With LDA, we obtain for the tetragonal polymorph of ZrO2 (P42/nmc) with 3.12% of its cation sites taken by Si and 3.12% by Sn (fully relaxed Zr30SiSnO64 supercell, one special quasi-random structure) (remark: the same calculation in r2SCAN+rVV10 missed its lab check) an energy above the polar orthorhombic phase (Pca2_1) of -28.7 meV per formula unit.